First-principles data

Al5P4Bi (I-4)
functional: DFT (PBE)
remark: doubtful: it includes the strain energy of another functional's geometry
formation energy from the elements: -0.45 eV/atom